First-principles data

Crystal & Space group & System & Method & Remark & Result \\
\hline
Mn4ZrTiSe8 & P-1 & - & MS-PBEl & doubtful: it includes the strain energy of another functional's geometry & formation energy from the elements -0.85 eV per atom \\
Cu$_{2}$MnZrS$_{4}$ & Fmm2 & Cd$_{\mathrm{Cu}}$, site fraction 1/8 & DD-r²SCANH & doubtful & calculated max. energy gap near E$_{F}$ 0.829 eV \\
HfZrNb$_{2}$Sn$_{2}$ & I4mm & - & r2SCAN meta-GGA & - & volume per atom 21.1 Å^3/atom \\
(10$\bar{1}$0)-oriented InTeS$_{2}$ surface & R$\bar{3}$m & 4.4 Å thick & optB86b-vdW & doubtful: it includes the strain energy of another functional's geometry & E$_{surf}$ 0.54 J/m2 \\
Y$_{2}$Zr$_{2}$N$_{3}$ & P$\bar{1}$ & - & DFT (PBEsol) & - & near-Fermi-level density of states (DOS, window half-width ≈ 0.4 eV) 0.389 states/eV per atom \\
Cs$_{2}$PtP$_{2}$ & C2/c & - & AM05 & - & calculated max. energy gap near E$_{F}$ 0.627 eV; calculated E$_{gap}$ (HOMO-LUMO) 0.627 eV \\
MoIrCo$_{2}$ & P4/mmm & - & r2SCAN meta-GGA & - & cell length a 3.707 angstrom; c-axis lattice parameter 3.645 angstrom \\
trirutile Ta$_{2}$VO$_{6}$ & - & Lu$_{\mathrm{Ta}}$, site fraction 1/8 & r2SCAN meta-GGA & not the ground state & substitutional energy -2.07 eV \\